1. GeNb3C3Sn [Pmm2, orthorhombic]: PBE DOS near EF (about ±0.2 eV) 0.400 states/eV per atom
2. Co5Cu [P-62m], +2.4% uniaxial strain along [1-100]: LDA DOS near EF (about ±0.2 eV) 0.837 states/eV per atom, spin polarization near EF -60.05 %, maximum site-projected spin moment 1.546 μB
3. Li2TaNbSe6 [P4/m, tetragonal]: PBEsol DOS near EF (about ±0.2 eV) 0.261 states/eV per atom
4. B2 cobalt aluminide [Pm-3m, cubic], ε_biax = -2% in the (001) plane: WC DOS near EF (about ±0.2 eV) 0.437 states/eV per atom, average band velocity magnitude at EF 2.934 10⁵ m/s